PBEsol predicts that ScCr4Fe8 (I4/mmm) has a formation enthalpy of -0.03 eV/atom.
r2SCAN+U+rVV10 gives MnMoCl5 (C2221) a formation enthalpy of -1.36 eV/atom.
PBE gives Sc2UO6 (P42/mnm) a formation enthalpy of -3.35 eV/atom.
r2SCAN+U gives NaCr2F6 (P-1) a formation enthalpy of -2.91 eV/atom.
r2SCAN+U predicts that CaNiPd3O8 (R-3m) has a formation enthalpy of -1.16 eV/atom.
PBE gives sodium lanthanum oxide (R-3m) a formation enthalpy of -2.62 eV/atom.
r2SCAN+rVV10 gives Ta3VS6 (P6322) a formation enthalpy of -1.38 eV/atom.
r2SCAN+U predicts that NaFeIr2O8 (P2/c) has a formation enthalpy of -1.13 eV/atom.
PBE predicts that KClF2 (R-3m) has a formation enthalpy of -1.71 eV/atom.
PBE predicts that CrMoF6 (Fm-3m) has a formation enthalpy of -2.43 eV/atom.
r2SCAN predicts that NaPbScF6 (C2/c) has a formation enthalpy of -3.36 eV/atom.
PBE gives Ba2CoN2 (I4/mmm) a formation enthalpy of -0.41 eV/atom.
r2SCAN predicts that K2Ca3Ge8 (P1) has a formation enthalpy of -0.32 eV/atom.
r2SCAN+rVV10 gives cesium tin(IV) iodide double perovskite a formation enthalpy of -1.08 eV/atom.
r2SCAN gives RbNaY2Te4 (R-3m) a formation enthalpy of -1.62 eV/atom.
r2SCAN predicts that Li2AgVS4 (P-42m) has a formation enthalpy of -1.01 eV/atom.
PBE gives Pb3WO6 (R3) a formation enthalpy of -1.55 eV/atom.
r2SCAN+rVV10 gives Hf3Ni3Sb4 (Amm2) a formation enthalpy of -0.63 eV/atom.
r2SCAN+rVV10 gives Rb3PbSc2O4 (P1) a formation enthalpy of -2.38 eV/atom.
r2SCAN predicts that Ba2IrH5 (I4mm) has a formation enthalpy of -0.67 eV/atom.
r2SCAN+rVV10 predicts that Bi2Sn2Se2S3 (P-3m1) has a formation enthalpy of -0.44 eV/atom.
r2SCAN gives FeThN2 (P4/mmm) a formation enthalpy of -1.16 eV/atom.
r2SCAN predicts that BaNi5As3 (Cmcm) has a formation enthalpy of -0.54 eV/atom.
r2SCAN predicts that Li2TiWO6 (R3) has a formation enthalpy of -2.68 eV/atom.